With PBE0-D3(BJ)//ωB97X-D3(BJ), we obtain for dissociative ionization of gaseous MoO2HCl by electron impact to give rearranged Mo(O)HCl⁺, neutral O and 2 outgoing electrons (remark: not checked against measurements) a thermodynamic energy threshold E_thr at 0 K of 14.48 eV. With CCSD(T)//ωB97X-D3(BJ), we obtain for the gas-phase dissociative electron attachment e⁻ + IrOBr4 → IrOBr3 + Br⁻ (remark: not checked against measurements; some of this molecule's thresholds have a large triples correction) a thermodynamic energy threshold E_thr at 0 K of -2.45 eV. With PBE0-D3(BJ)//ωB97X-D3(BJ), we obtain for the gas-phase dissociative ionization e⁻ + GeCl2(OEt) → GeCl2 + OEt⁺ (rearranged) + 2 e⁻ (remark: not checked against measurements) a thermodynamic energy threshold E_thr at 0 K of 8.02 eV. Calculations on the gas-phase dissociative ionization e⁻ + MoO2Cl(OEt) → MoO2Cl⁺ + OEt + 2 e⁻ with ωB97M-V//ωB97X-D3(BJ) (remark: not checked against measurements; a structure keeps a stray imaginary mode) yield a thermodynamic energy threshold E_thr at 0 K of 13.49 eV. Calculations on the gas-phase electron-impact dissociative ionization e + WHF3 → WHF2⁺ + F + 2e with CCSD(T)//ωB97X-D3(BJ) (remark: not checked against measurements) yield a thermodynamic energy threshold E_thr at 0 K of 13.71 eV. With CCSD(T)//ωB97X-D3(BJ), we obtain for the gas-phase dissociative electron attachment e⁻ + InMe2F → InMe2⁻ + F (remark: not checked against measurements) a thermodynamic energy threshold E_thr at 0 K of 3.94 eV. Calculations on the gas-phase dissociative electron attachment e⁻ + P(NH2)3 → P(NH2)2 + NH2⁻ with r2SCAN-D4//ωB97X-D3(BJ) (remark: not checked against measurements) yield a thermodynamic energy threshold E_thr at 0 K of 2.72 eV. With r2SCAN-D4//ωB97X-D3(BJ), we obtain for the gas-phase dissociative electron attachment e⁻ + Te(vinyl)Cl → Te(vinyl)⁻ + Cl (remark: not checked against measurements) a thermodynamic energy threshold E_thr at 0 K of 0.70 eV.